DFT results

formula; symmetry; theory; atomic volume [Å3/atom]
RuPtAs; Fm-3m; r2SCAN+rVV10; 15.8
KLa2Te3; Immm; r2SCAN+rVV10; 35.6